Calculated properties

* Pt7Ga (Fm-3m), on the lattice of Rh7Ga: DFT (LDA) computed bandgap 0.00 eV